| Compound | Symmetry | Method | Remark | Mixing energy relative to S and Se in the Cmmm structure [meV/atom] |
|---|---|---|---|---|
| selenium monosulfide | P4/mmm | GGA-PBEsol | doubtful: it includes the strain energy of another functional's geometry | 12.01 |